First-principles data

| Compound | Theory | Remark | Result |
|---|---|---|---|
| amorphous arsenic-antimony-tellurium-selenium (28 at.% As, 10 at.% Sb, 38 at.% Te and 24 at.% Se) | r²SCAN with HSE06's shift | a learned potential made the glass; this method failed a lab check: Tauc gap, between like materials | theoretical optical gap E_opt from Tauc extrapolation 0.853 eV |
| amorphous germanium-silicon-tellurium-selenium (25 at.% Ge, 8 at.% Si, 14.1 at.% Te and 52.9 at.% Se) | HSE06 hybrid DFT | a learned potential made the glass | theoretical Eg excluding tail states 2.04 eV |
| a-Si23.7Al5.6Sr4.5Li3.8O62.3 | r²SCAN with HSE06's shift | a learned potential made the glass | theoretical optical gap E_opt from Tauc extrapolation 6.71 eV; index of refraction at 633 nm 1.521 |
| amorphous Al63Zr37 oxide | r2SCAN meta-GGA | a learned potential made the glass | low-frequency dielectric constant 14.0 |
| a-Hf23.3Ti10O66.7 | r2SCAN meta-GGA | a learned potential made the glass | low-frequency dielectric constant 20.5 |
| amorphous Si91Al9 oxide | a learned potential | - | ρ 2.207 g/cm3; number density of atoms 66.26 atoms/nm³; cation coordination number (average) 3.999 |
| a-In16.7Ga10.6Sn5.7Si4.9O62.1 | r2SCAN meta-GGA | a learned potential made the glass | low-frequency dielectric constant 12.3 |
| a-Zn23.1Al15.8Ga3.2Mg3.2O54.8 | r²SCAN with HSE06's shift | a learned potential made the glass | index of refraction at 633 nm 1.821 |
| a-Hf9.2Nb7.5W6.9Zr6.3O70.2 | r2SCAN meta-GGA | a learned potential made the glass | low-frequency dielectric constant 15.9 |
| amorphous hafnia | r²SCAN+rVV10 | a learned potential made the glass | ρ 9.479 g/cm3; Young's modulus of elasticity 154 GPa; avg. CN of cations 6.46; mean bond length 2.105 Å; formation energy per atom -3.72 eV atom⁻¹ |
| amorphous Zn63Ga26Sn11 oxide | r²SCAN with HSE06's shift | a learned potential made the glass | index of refraction at 633 nm 2.018 |
| a-Hf19.7Mg13.2Al5.8O61.3 | r²SCAN+rVV10 | a learned potential made the glass | ρ 6.983 g/cm3; Young's modulus of elasticity 142 GPa; avg. CN of cations 5.62; mean bond length 2.046 Å; formation energy per atom -3.44 eV atom⁻¹ |
| amorphous Nb77Ta23 oxide | r²SCAN with HSE06's shift | a learned potential made the glass | theoretical optical gap E_opt from Tauc extrapolation 4.18 eV |
| amorphous Sb40S37Se23 | r²SCAN+rVV10 | a learned potential made the glass | ρ 4.501 g/cm3; Young's modulus of elasticity 18.5 GPa; ⟨CN⟩ 2.48; mean bond length 2.552 Å; formation energy per atom -0.210 eV atom⁻¹ |
| amorphous germanium-arsenic-selenium (30 at.% Ge, 35 at.% As and 35 at.% Se) | r2SCAN meta-GGA | a learned potential made the glass | low-frequency dielectric constant 15.3 |
| a-Sn19.3Hf7.9Al7.3O65.5 | r²SCAN with HSE06's shift | a learned potential made the glass | index of refraction at 633 nm 1.993 |
| amorphous antimony-tellurium-selenium (58 at.% Sb, 27 at.% Te and 15 at.% Se) | r²SCAN with HSE06's shift | a learned potential made the glass | index of refraction at 1550 nm 5.264 |
| a-SiCN:H (51 at.% Si, 24 at.% C, 12 at.% N and 13 at.% H, density 2.488 g/cm³) | r²SCAN+rVV10 | a learned potential made the glass | Young's modulus of elasticity 176 GPa; mean bond length 1.968 Å; formation energy per atom -0.0772 eV atom⁻¹; hydrostatic stress (compression positive) -4.7 GPa |
| a-Al22.1La14.6Zr2.8O60.6 | r²SCAN+rVV10 | a learned potential made the glass | ρ 4.715 g/cm3; Young's modulus of elasticity 104 GPa; avg. CN of cations 5.48; mean bond length 2.155 Å; formation energy per atom -3.47 eV atom⁻¹ |
| amorphous germanium-arsenic-antimony-selenium (42 at.% Ge, 15 at.% As, 12 at.% Sb and 31 at.% Se) | r²SCAN with HSE06's shift | a learned potential made the glass; this method failed a lab check: Tauc gap, between like materials | theoretical optical gap E_opt from Tauc extrapolation 0.583 eV |
| amorphous arsenic-selenium (36 at.% As and 64 at.% Se) | r2SCAN meta-GGA | a learned potential made the glass | low-frequency dielectric constant 10.1 |
| amorphous La80Zr13Hf7 oxide | r²SCAN with HSE06's shift | a learned potential made the glass | theoretical optical gap E_opt from Tauc extrapolation 5.04 eV; index of refraction at 633 nm 2.092 |
| amorphous arsenic-antimony-tellurium (22 at.% As, 21 at.% Sb and 57 at.% Te) | r²SCAN+rVV10 | a learned potential made the glass | ρ 5.684 g/cm3; Young's modulus of elasticity 21.1 GPa; ⟨CN⟩ 2.60; mean bond length 2.785 Å; formation energy per atom 0.0588 eV atom⁻¹ |
| amorphous germanium-antimony-tellurium (18 at.% Ge, 11 at.% Sb and 71 at.% Te) | r²SCAN+D3 | a learned potential made the glass | formation energy per atom 0.0419 eV atom⁻¹ |
| amorphous germanium-arsenic-selenium (46 at.% Ge, 19 at.% As and 35 at.% Se) | r²SCAN with HSE06's shift | a learned potential made the glass; this method failed a lab check: Tauc gap, between like materials | theoretical optical gap E_opt from Tauc extrapolation 0.631 eV |
| a-Si33.8Ca10.1O12.9N43.2 | r²SCAN+rVV10 | a learned potential made the glass | ρ 2.961 g/cm3; Young's modulus of elasticity 160 GPa; avg. CN of cations 4.49; mean bond length 1.966 Å; formation energy per atom -1.62 eV atom⁻¹ |
| amorphous Al50La41Si9 oxide | r2SCAN meta-GGA | a learned potential made the glass | formation energy per atom -3.373 eV atom⁻¹ |
| amorphous germanium-tellurium (21 at.% Ge and 79 at.% Te) | r²SCAN+rVV10 | a learned potential made the glass | ρ 5.487 g/cm3; Young's modulus of elasticity 20.0 GPa; ⟨CN⟩ 2.56; mean bond length 2.719 Å; formation energy per atom 0.0829 eV atom⁻¹ |
| a-Al34.4Sr7O58.6 | r2SCAN meta-GGA | a learned potential made the glass | low-frequency dielectric constant 9.06 |
| a-Zn28.6W7.1Ga5.8O58.5 | r²SCAN+rVV10 | a learned potential made the glass | ρ 5.878 g/cm3; Young's modulus of elasticity 72.2 GPa; avg. CN of cations 4.43; mean bond length 1.948 Å; formation energy per atom -1.82 eV atom⁻¹ |
| a-Ta16.8Sr9.1Hf6Si1.7O66.4 | r²SCAN with HSE06's shift | a learned potential made the glass | theoretical optical gap E_opt from Tauc extrapolation 4.97 eV; index of refraction at 633 nm 1.969 |
| a-B18.7Si9.2P7.4O64.8 | r2SCAN meta-GGA | a learned potential made the glass | low-frequency dielectric constant 4.00 |